DFT results

## ZnO in F-43m, -1.5% uniaxial strain along [111]
Tersoff (force field) results
strain-induced change in total energy: 1.224 meV per atom
σ (uniaxial, tension positive): -2.205 GPa

## NaLaHfSnO6 in I-4, +1.6% uniaxial strain along [110]
PBE0@PBE results
calculated Eg (direct): 6.841 eV